DFT results

formula	space group	system	theory	remark	result
H:Si0.5Ge0.5(100)-(2×1) with both atoms of every dimer singly H-terminated	-	Ta atom (bonded to H and 5 Cl) of intact adsorbed TaCl5, θ = 0.82 nm⁻²	PBEsol ΔSCF on r2SCAN+rVV10 geometries	not checked against measurements; one random arrangement of the alloy; less sure, as electrons probably drifted into a level that the hole pulls down; less sure for a transition metal in a compound	core-level Ta 4f7/2 binding-energy shift (relative to Ta bonded to 5 Cl in gaseous TaCl5) -2.41 eV
Si nitride Si-N bond cleavage by OH⁻ (Si(OH)3-NHSiH3 cluster, aqueous phase)	-	4 additional explicit water molecules, 1 M etchant, associative pathway, not the lowest path found	LC-ωPBE-D3(BJ)/SMD//B3LYP-D4	this method missed its lab check; ωB97M-V's Si-N barriers are far below those from measured etch rates	Gibbs energy barrier at 25 °C (largest rise from the reactants or any minimum reached first) 67.4 kJ/mol
reaction Al(EtCp)Cl2* → Al(EtCp)Cl* + Cl* on Al/Co-terminated CoAl(110)	-	-	harmonic transition-state theory on rev-vdW-DF2	this method missed its lab check on barriers; an adsorbate's ring lies on the surface, and has nearly left its metal	log10 of the forward rate constant in s⁻¹ (200 °C) 11.8; log10 of the forward rate constant in s⁻¹ (300 °C) 11.9; log10 of the forward rate constant in s⁻¹ (400 °C) 12.0; log10 of the backward rate constant in s⁻¹ (300 °C, per site at unit coverages) 10.2
monoclinic ZrO2	P21/c	F on O's site next to Sc on Zr's site, charge +1, spin 1/2, on the O site with 3 Zr at a mean 2.09 Å, about C1 symmetry, nucleus: O with 1 Sc at 2.16 Å and 2 Zr at 2.19 to 2.26 Å, with the most spin	r2SCAN on HSE06 geometries	in a test radical the isotropic part was over 25% off the all-electron value	isotropic ¹⁷O hyperfine coupling a -81.7 MHz; axial ¹⁷O hyperfine coupling b (A∥ = a + 2b) -106 MHz
a single Al adatom on Pt(111) under 3% of biaxial compression	-	-	RPBE	not checked against measurements; probably depends on the cell's size	hopping diffusion barrier in the easiest direction 0.194 eV
RhH(PF3)4 adsorbed on Rh(111) precovered with 7.6 O per nm²	-	1.57 nm² cell	rev-vdW-DF2	an adsorbed state may be short-lived; it may split as it lands; the layer has a lower arrangement that the search missed; the search may have missed a lower arrangement of the layer	longest Rh-P bond length within the adsorbate 2.25 Å; longest F-P bond length within the adsorbate 1.58 Å; Rh-H bond length within the adsorbate 1.60 Å
clean (010)-oriented NiSi surface (Pnma convention, b shorter than a and c)	-	C atom (bonded to 3 H and C) of intact adsorbed BuSH, θ = 0.89 nm⁻²	r2SCAN+rVV10	the thin slab distorts; the surface is metastable, as it has a lower form; at best metastable, as a reacted form is lower	shortest bond length C-H 1.09 Å; longest bond length C-H 1.10 Å; bond length C-C 1.52 Å; height above the adsorbate-free surface's top heavy atom 3.5 Å
mono-I-terminated Ge(100)-(2×1) (one I bonded to each dimer atom)	-	etch step (*Ge)2(*GeI)GeI + I(g) → (*Ge)2GeI2 + *GeI• (I• breaking the Ge-Ge dimer bond), cell area 1.28 nm²	rev-vdW-DF2//r2SCAN+rVV10	not checked against measurements; without the halogen atom's spin-orbit coupling	adsorption energy before reaction (negative if bound) -0.68 eV